First-principles data

- Sn2Ge2Se3S, sheet: r2SCAN+rVV10 (remark: doubtful: it includes the strain energy of another functional's geometry) alloy formation energy referenced to the corresponding SnGeSe$_{2}$ and SnGeS$_{2}$ sheets -3.931 meV per atom